Calculated properties

HSE run on AgVO3 (space group R-3, rhombohedral) finished: computed band-gap energy = 2.61 eV
GGA-PBEsol run on scheelite-type NaO4I, +1% (001) biaxial strain finished: a = 5.393 angstrom, c-axis lattice parameter = 11.64 angstrom, calculated density = 4.196 g/cm3, mean nearest-neighbour distance = 1.919 angstrom, shortest Na nearest-neighbour distance = 2.545 angstrom, longest Na–neighbour distance in the first coordination sphere = 2.556 angstrom; vs observed: unstrained NaO4I (scheelite type, I41/a): a = 5.32, c = 11.93 Å; unstrained NaO4I (tetragonal, I41/a): density 4174 kg/m³ (298 K)
MACE-MPA-0 (machine-learned potential) run on Co2Al (space group P63/mmc) finished: volume = 11.7 Å³ per atom
GGA-PBEsol run on ScCo2C (space group P6222, hexagonal), +2.4% uniaxial deformation along [1-100] finished: mean density of states in a window of roughly ±0.4 eV centred on E_F = 0.866 states/eV per atom, ΔE vs. the undeformed cell = 4.243 meV atom⁻¹, longitudinal stress in uniaxial tension (+) or compression (−) = 4.914 GPa
SOGGA run on Mg3Pd4Ga2 (space group P-3m1, trigonal), -1.2% (0001) biaxial strain finished: volume = 14.9 Å³ per atom
evGW@r²SCAN run on ordered Mo0.75W0.25O3 (space group Cm, monoclinic), +2% (001) biaxial strain finished: computed smallest direct gap = 4.124 eV
GGA-PBEsol run on GaAl6NAs6 (space group Cm, monoclinic), +1.2% uniaxial deformation along [100] finished: ΔE vs. the undeformed cell = 0.644 meV atom⁻¹, longitudinal stress in uniaxial tension (+) or compression (−) = 0.857 GPa
PET-MAD-S 1.6 (machine-learned potential) run on Au6PbBi (space group Pmm2, orthorhombic) (remark: doubtful: it relaxed to a cell whose proportions differ from the given one's by over 8%) finished: formation energy per atom = 0.02 eV/atom
GGA-PBEsol run on AgCuAu2Sn2 (space group Immm), -1% uniaxial strain along [100] finished: mean density of states in a window of roughly ±0.2 eV centred on E_F = 0.334 states/eV per atom, ΔE vs. the undeformed cell = 0.307 meV atom⁻¹, longitudinal stress in uniaxial tension (+) or compression (−) = -0.368 GPa
GGA-PBEsol run on Sn3Pb4SeTe6 (space group C2/m, monoclinic) (remark: doubtful: the gap is so narrow that the bands may be crossed or inverted) finished: computed smallest direct gap = 0.095 eV
r²SCAN run on ordered Zr0.5Ti0.5Ir2Cu (space group P4/mmm, tetragonal) finished: a = 3.968 angstrom, c-axis lattice parameter = 14.65 angstrom, calculated density = 14.90 g/cm3, mean nearest-neighbour distance = 2.680 angstrom, shortest Cu nearest-neighbour distance = 2.644 angstrom, longest Cu–neighbour distance in the first coordination sphere = 2.806 angstrom
HSE run on GdLu5N6 (space group C2/m, monoclinic) finished: computed band-gap energy = 0.58 eV
GGA-PBEsol run on Na2AuBi (space group Cmcm, orthorhombic) finished: volume = 26.1 Å³ per atom
HSE06+D3 run on C10H10F6ClN2P (space group C2/m, monoclinic) (remark: doubtful) finished: directionally averaged hole effective mass (harmonic mean) = 7.560 m_e
revM11 run on Be2Br3I (space group Cm), on the lattice of Be2Cl3I finished: computed band-gap energy = 10.31 eV
optB88-vdW run on FeCu2Al4 (space group I4/mmm) (remark: doubtful: it includes the strain energy of another functional's geometry) finished: formation energy per atom = -0.24 eV/atom
PET-MAD-S 1.6 (machine-learned potential) run on SrTaNO2 (space group Pmc21, orthorhombic), +1% uniaxial deformation along [010] finished: volume = 13.3 Å³ per atom
PBEsol+U run on BaAl2Zr2O8 (space group P-3, trigonal) finished: computed band-gap energy = 4.31 eV
LDA run on Mn2AlB2 MAB phase (space group Cmmm, orthorhombic) finished: net magnetic moment μ = 0.14 Bohr magnetons per atom
HSE run on CsNa2TaSe3O (space group Cm, monoclinic), under 1 GPa pressure finished: computed smallest direct gap = 3.504 eV, directionally averaged hole effective mass (harmonic mean) = 1.071 m_e
HSE run on LuBiO3 (space group R3c) (remark: doubtful) finished: directionally averaged hole effective mass (harmonic mean) = 4.890 m_e
MN15-L run on BeHgSnSe4 (space group I-4, tetragonal) finished: electron effective mass m* = 0.16 m_e
LDA run on CrIr3 (space group Pm-3m, cubic), +1.5% [111] uniaxial strain, lateral dimensions fixed finished: net magnetic moment μ = 0.26 Bohr magnetons per atom
HSE run on Nb3CrAl2C2 (space group P3m1, trigonal) finished: compression modulus = 191 GPa